Simulation summary

Within harmonic transition-state theory on optB88-vdW//rev-vdW-DF2, the reaction Ru(cyclo[C(CHCH3)CHCHCHCHCH])* → Ru* + cyclo[C(CHCH3)CHCHCHCHCH]* on Ru(10-11) (remark: the same calculation in rev-vdW-DF2 missed its lab check on barriers; an adsorbate's ring lies on the surface, and has nearly left its metal; close to its periodic image, so may depend on the cell's size) is found to have a log10 of the rate constant of the forward reaction in s⁻¹ at 200 °C of 1.1, a log10 of the rate constant of the forward reaction in s⁻¹ at 300 °C of 3.1 and a log10 of the rate constant of the forward reaction in s⁻¹ at 400 °C of 4.5.

Within harmonic transition-state theory on optB88-vdW//rev-vdW-DF2, the reaction Rh(acac)3* → Rh(CH3C(O)CHC(CH2)O)(acac)2* + H* on Rh(211) precovered with 1.1 acac per nm² (1.78 nm² cell, acac: acetylacetonate) (remark: the same calculation in rev-vdW-DF2 missed its lab check on clean surfaces' barriers; the barrier may be too high, as the path starts above the reactants' lowest state; may be too fast, as any rise to the separated fragments isn't counted) is found to have a log10 of the rate constant of the forward reaction in s⁻¹ at 200 °C of 2.3, a log10 of the rate constant of the forward reaction in s⁻¹ at 300 °C of 3.9 and a log10 of the rate constant of the forward reaction in s⁻¹ at 400 °C of 5.0.

Within harmonic transition-state theory on rev-vdW-DF2, the reaction Mo(CH2CHCH2)Cp(CO)2* → MoCp(CO)2* + CH2CHCH2* on Mo(110) precovered with 4.6 NH per nm² (1.75 nm² surface supercell) (remark: this method missed its lab check on clean surfaces' barriers; the barrier may be too high, as the path starts above the reactants' lowest state; the saddle has no imaginary mode on a rigid slab; may be too fast, as any rise to the separated fragments isn't counted) is found to have a log10 of the rate constant of the forward reaction in s⁻¹ at 200 °C of 6.9, a log10 of the rate constant of the forward reaction in s⁻¹ at 300 °C of 7.9, a log10 of the rate constant of the forward reaction in s⁻¹ at 400 °C of 8.6 and a log10(sr) at 300 °C, with sr the reactive sticking coefficient without blocking by the layer of 0.0.

the reaction Ir(MeCp)(cod)* → Ir(cyclo[CCH2CH2CHCHCH2CH2CH])(MeCp)* + H* on Ir(111) precovered with 3.7 N per nm² (1.61 nm² cell, cod: 1,5-cyclooctadiene) was studied in harmonic transition-state theory on RPBE//rev-vdW-DF2 (remark: the reactant is unbound in this method, so this means little), where its log10 of the rate constant of the forward reaction in s⁻¹ at 200 °C equals 1.9, its log10 of the rate constant of the forward reaction in s⁻¹ at 300 °C equals 3.8 and its log10 of the rate constant of the forward reaction in s⁻¹ at 400 °C equals 5.2.